DFT results

Within DFT-PBEsol, HfMoN2 [P4/mmm] is found to have a density of states within about 0.2 eV of the Fermi level of 0.620 states/eV per atom and a mean Fermi velocity of 5.292 10⁵ m/s.

TaNbCN [Pm] was studied in DFT-PBE, where its density of states within about 0.2 eV of the Fermi level equals 0.593 states/eV per atom.

Within DFT-PBE, SnSiGe2 [R3m] (+1.6% uniaxial strain along [0001], other dimensions held) is found to have a density of states within about 0.2 eV of the Fermi level of 0.068 states/eV per atom.

NbSbI [P-6m2] was studied in LDA (VWN), where its density of states within about 0.2 eV of the Fermi level equals 0.615 states/eV per atom.

TiTaPt2Si4 [P2/m] was studied in DFT-r2SCAN, where its density of states within about 0.2 eV of the Fermi level equals 0.386 states/eV per atom.

B2 cobalt monoaluminide was studied in DFT-PBEsol, where its density of states within about 0.2 eV of the Fermi level equals 0.428 states/eV per atom and its mean Fermi velocity equals 3.184 10⁵ m/s.

W3Mo5 [C2/m] was studied in DFT-r2SCAN, where its density of states within about 0.2 eV of the Fermi level equals 0.472 states/eV per atom.

beta-iron monoboride (no spin) was studied in DFT-PBE, where its density of states within about 0.2 eV of the Fermi level equals 1.256 states/eV per atom.

Within PBE+D4, InGaO2 [P-6m2] (remark: doubtful) is found to have a density of states within about 0.2 eV of the Fermi level of 0.118 states/eV per atom.

Within DFT-PBE, Pb2TiTaO6 [P4/mmm] (+0.8% uniaxial strain along [110]) is found to have a density of states within about 0.2 eV of the Fermi level of 0.313 states/eV per atom, a spin polarisation near the Fermi level of 23.92 %, an energy relative to the unstrained cell of 0.328 meV/atom and a uniaxial stress, positive in tension of 1.138 GPa.

Within DFT-PBEsol, VGeO4 [Cmmm] (on the lattice of MnGeO4) is found to have a density of states within about 0.2 eV of the Fermi level of 0.504 states/eV per atom, a spin polarisation near the Fermi level of 91.05 % and a largest spin moment on one atom of 0.940 μB.

Within AM05, WMoN2 [P-3m1] is found to have a density of states within about 0.2 eV of the Fermi level of 0.449 states/eV per atom and a mean Fermi velocity of 7.279 10⁵ m/s.

Ta5CN4 [R-3m] (at 4.5 GPa) was studied in DFT-PBE, where its density of states within about 0.2 eV of the Fermi level equals 0.370 states/eV per atom.

Within optB88-vdW, KCuWN2 [P-4m2] is found to have a density of states within about 0.2 eV of the Fermi level of 0.594 states/eV per atom.

CSi9 [I-4m2] was studied in vdW-DF-cx (remark: doubtful), where its density of states within about 0.2 eV of the Fermi level equals 0.039 states/eV per atom.

ZrTiC2 [Pmmn] was studied in rSCAN, where its density of states within about 0.2 eV of the Fermi level equals 0.139 states/eV per atom.